At the r2SCAN+rVV10 level, the (100) facet of ZnRh$_2$O$_4$ (zinc rhodium oxide) (Fd-3m, No. 227) (remark: may be polar) shows a surface energy per unit area of 2.17 J/m^2.

According to r2SCAN, the (110) facet of Sc$_4$O$_4$SeS$_2$ (Pc, No. 7) (remark: may be polar) has a surface energy per unit area of 0.89 J/m^2.

According to r2SCAN, AlSiAs (R3m, No. 160) has a volume of 22.1 Å^3/atom.

At the anisotropic Eliashberg theory in r2SCAN level, ScNiSi (Pnma, No. 62) shows an anisotropic Eliashberg T$_c$ (r2SCAN, with any spin-orbit correction) of 0.2 K.

At the isotropic Eliashberg theory in r2SCAN level, Pr12Ni6Zn (Im-3) shows a T$_c$ (iso. Eliashberg, r2SCAN, incl. any SOC correction) of 1.7 K.

At the Boltzmann equation in r2SCAN+rVV10 level, ordered CuInSe$_{1.5}$S$_{0.5}$ (C2, No. 5) shows a fractional contribution of intermode tunnelling to κ$_{ph}$ at T = 300 K from the phonon Boltzmann equation in r2SCAN of 1.59 %, a lattice thermal conductivity anisotropy ratio κ$_{max}$/κ$_{min}$ at 300 K (BTE, r2SCAN) of 1.08, a smallest principal value of the lattice thermal conductivity tensor at 300 K from the Boltzmann transport equation with r²SCAN of 6.78 W/mK, a mean relative phonon linewidth at 300 K (BTE, r2SCAN) of 3.28 % and an average κ$_L$ at 300 K (BTE, r2SCAN) of 7.01 W/mK.

At the r2SCAN+rVV10 level, stibioclaudetite (SbAsO$_3$) (P2$_1$/c, No. 14) shows a magnetic moment of 0.00 μB per atom.

At the r2SCAN level, Y4MnS7 (Cm) shows a volume of 22.0 Å^3/atom.

At the r2SCAN level, the (010) facet of Mn$_3$Co$_4$Ge$_6$ (Cmm2, No. 35) shows a surface energy per unit area of 1.45 J/m^2.

According to r2SCAN, the (121) facet of CaTcO$_3$ (Pnma, No. 62) has a surface energy per unit area of 1.56 J/m^2.

At the r2SCAN+rVV10 level, K3In4Bi4 (I4/mmm) shows a formation energy of -0.31 eV per atom.

At the HSEsol level, Rb$_4$SnO$_3$ (Pbca, No. 61) shows a computed band-gap energy of 2.87 eV.

At the r2SCAN level, the (131) facet of Y$_6$PtS$_5$ (C2/m, No. 12) shows a WF of 2.73 eV.

According to r2SCAN+U, with HSE06's ε∞, Mg$_2$VO$_3$ (P-3m1, No. 164) has a highest Γ-point phonon frequency including LO–TO splitting of 707 cm^-1 and a largest principal refractive index of 1.97.

At the Boltzmann equation in PET-OMat, on a structure that the potential relaxed and DFT didn't level, Y$_2$GaTe (Cmcm, No. 63) (temperature: 300) shows a mode-averaged relative phonon linewidth ⟨Γ/ω⟩ (MLFF + BTE, 300 K) of 0.79 %, a κ$_C$/(κ$_P$ + κ$_C$) at 300 K (phonon BTE, ML potential) of 2.32 %, a 4ph share of the total scattering rate of heat-carrying phonons at 300 K (phonon BTE with an ML potential) of 13.4 % and a thermal-conductivity-weighted median phonon mean free path at 300 K from the BTE with a machine-learning interatomic potential of 21.1 nm.

At the r2SCAN level, Zr$_2$TiC$_2$ (C2/m, No. 12) shows a volume of 14.6 Å^3/atom.